First-principles data

Compound & Space group & System & Theory & Remark & γ_surf [J/m^2] \\
\hline
CsLuO2 & P63/mmc & (0001) surface & DFT (r2SCAN) & - & 0.31 \\
Mg2Pt4Si & P4/mmm & (112) surface & DFT (r2SCAN) & - & 1.46 \\
Al2InScO6 & R3, rhombohedral & (0001) slab & DFT (r2SCAN) & may be polar & 1.84 \\
Zr3Hf3O10Se2 & P21/c, monoclinic & (100) slab & r2SCAN+rVV10 & - & 0.37 \\
Sn2MnO5 & Cc, monoclinic & (31-4) slab & DFT (r2SCAN) & - & 1.17 \\
Be2Zn2MgTe5 & P-4m2, tetragonal & (100) slab & DFT (r2SCAN) & - & 0.34 \\
BaCaSiO4 & P3 & (0001) surface & DFT (r2SCAN) & - & 0.96 \\
CoFe6Mn & P4/mmm, tetragonal & (001) slab & DFT (r2SCAN) & - & 1.82 \\